{"compound": "the reaction SiBrI2* → SiBrI* + I* on Si/Ti-terminated C54-TiSi2(131) (axes a < b < c)", "method": "harmonic transition-state theory on r2SCAN+rVV10//rev-vdW-DF2", "remark": "the same calculation in rev-vdW-DF2 missed its lab check on barriers", "log10 of the rate constant of the forward reaction in s⁻¹ at 200 °C": 12.0, "log10 of the rate constant of the forward reaction in s⁻¹ at 300 °C": 12.1, "log10 of the rate constant of the forward reaction in s⁻¹ at 400 °C": 12.1}